DFT results

crystal  symmetry  case  theory  density of states within about 0.2 eV of the Fermi level [states/eV per atom]
TaRh₄Al₅  P4/mmm  (110) facet, 6.2 Å thick layer  PBEsol  0.664